DFT results

At the RPBE level, the Σ5 (310)[001] symmetric tilt grain boundary in bcc Mo (pulled along its normal at 0 K with the lateral lattice held, 26-site bicrystal 3.2 Å across at its narrowest with boundaries 13 Å apart) (remark: not checked against measurements) shows a change in the ideal tensile strength from the perfect crystal's (that being pulled the same way in its smallest cell) of -19.5 %.